Calculated properties

formula  symmetry  case  theory  computed band gap [eV]
RuTaS$_4$  P2$_1$/c, #14  -  PBEsol  0.00
ZnCdSi$_2$O$_6$  R3, #146  +3% uniaxial strain along [1-100], other dimensions held  AM05  2.86
PtRuRe$_2$Si$_2$  Pmn2$_1$, #31  -  vdW-DF-C09  0.00
SmAsO$_4$  I4$_1$/a, #88  -1.2% uniaxial strain along [100]  PBEsol  0.00